First-principles data

| Formula | Symmetry | Theory | Remark | Formation energy [eV atom⁻¹] |
|---|---|---|---|---|
| Mg$_2$SiSe$_4$ | I-42m | PET-OMat-S (machine-learned potential) | - | -0.9 |
| GaHg$_2$AgSe$_4$ | I-42m | r2SCAN | - | -0.4 |
| VNO | I4$_1$md | RPA@r2SCAN | - | -1.3 |
| VNb$_2$Hf$_2$N$_5$ | P3m1 | MS-PBEl | - | -1.1 |
| Ca2AgCd | P4/mmm | HSE06 | - | -0.3 |
| RbCdSbBr2Cl4 | C2 | r2SCAN | - | -1.4 |
| Rh$_6$Y$_2$BC | Fm-3m | r2SCAN | - | -0.7 |
| Ti2Ru4NiAl3 | P4mm | PET-OMat-S (machine-learned potential) | - | -0.7 |
| Ga$_2$Au$_2$Se$_3$Te | C2 | PBEsol | - | -0.3 |
| CdZn$_3$Ca$_2$Se$_2$Te$_4$ | C2 | vdW-DF2 | - | -0.9 |
| AlYI$_4$ | C2/m | rVV10 | - | -1.3 |
| YVSe4 | I41/a | AM05 | - | -0.9 |
| Pt$_2$Cr | Immm | r2SCAN | not the ground state; doubtful | -0.1 |
| WHfSi | Fmmm | PET-OMat-S (machine-learned potential) | - | -0.4 |
| V$_2$LiNaS$_4$ | P-3m1 | HSE06 | - | -1.2 |
| La$_2$PAs | R-3m | LDA | - | -1.5 |